DFT results

- Nb2Co(101) surface [I4/mcm, no. 140], 5.7 Å thick film: HISS+SOC calculated band gap 0.0 eV
- LiFeAl2O6(010) surface [C2/m, no. 12], 4.2 Å thick film: GW (G0W0 from r2SCAN) (remark: not the ground state) calculated band gap 3.6 eV
- BaTeI(010) surface [Immm, no. 71], 16.2 Å thick film: HSE calculated band gap 1.9 eV
- LaCoAl(001) surface [P21/c, no. 14], 10.1 Å thick film: r²SCAN calculated band gap 0.0 eV
- Au3Cu [Pmmm], (110) surface, 8.1 Å film: vdW-DF-cx calculated band gap 0.0 eV [lab value: bulk Au3Cu (ordered L1_2, Pm-3m): band gap 0 eV (metallic, no gap)]
- Sc2GaSn3, (001)-oriented film, approximately 8 Å thick, indexed in the ordered unit cell, with Ge on the outermost Sn sites: HSE calculated band gap 0.0 eV
- MnGa2O4 [C2/m]: GGA-PBEsol (remark: not the ground state) calculated band gap 0.2 eV
- Nb4SnC2P [P-6m2, no. 187]: r²SCAN calculated band gap 0.0 eV
- CoPt5 [Cmmm]: HSE calculated band gap 0.0 eV
- LaInOSe2 [P4/nmm, no. 129]: HSE calculated band gap 1.9 eV
- MnNi5(100) surface [Cmmm, no. 65], 3.5 Å thick film: HSE calculated band gap 0.0 eV
- Ra2TeF2(100) surface [I4/mmm, no. 139], 8.9 Å thick film: HSE calculated band gap 0.9 eV
- triclinic CuWO4 [P-1], (110) surface, 10.3 Å film: HISS (remark: not the ground state) calculated band gap 3.9 eV [lab value: bulk CuWO4 (P-1): band gap 2.25 eV]
- Ti3Mo3Ge2Si(10-10) surface [P-62m, no. 189], 18.1 Å thick film: LDA calculated band gap 0.0 eV
- 1T-tantalum carbosulfide, 2D slab, 2L: r2SCAN+D3(BJ) calculated band gap 0.0 eV
- NaH3O2 [Pbca, no. 61], 2D slab, number of layers: 1: HSE06+D3 calculated band gap 5.8 eV
- Nb2Ni3 [C2/m]: r2SCAN+rVV10 calculated band gap 0.0 eV
- TaCoNiAl [F-43m, no. 216]: HSE calculated band gap 0.0 eV
- NbIr, (001) film, about 10 Å thick, with Ta for the outermost Nb: r²SCAN calculated band gap 0.0 eV
- Hf2ZnC, (10-10) film, about 8 Å thick (on the ordered crystal's own axes), with Pb for the outermost Zn: HSE calculated band gap 0.0 eV
- Hf6Sb2As, (10-10)-oriented film, approximately 13 Å thick, indexed in the ordered unit cell, with Zr on the outermost Hf sites: HSE calculated band gap 0.0 eV
- Sr2PbO4-type dicadmium stannate: LDA calculated band gap 0.5 eV
- RuPt8 [I4/mmm, no. 139]: LDA calculated band gap 0.0 eV
- BaGa3 [P63/mmc]: r2SCAN+D3(BJ) calculated band gap 0.0 eV